DFT-PBEsol gives a (100)-oriented surface of Ce1 Cu1 O1 Te1 (P4/nmm, #129) (thickness t = 6.0 Å) a net magnetization of 0.25 μ_B/atom.

DFT (LDA) predicts that a (110)-oriented surface of Al4 Co1 Ni2 Pt1 (P4mm, #99) (thickness t = 10.2 Å) has a net magnetization of 0.03 μ_B/atom.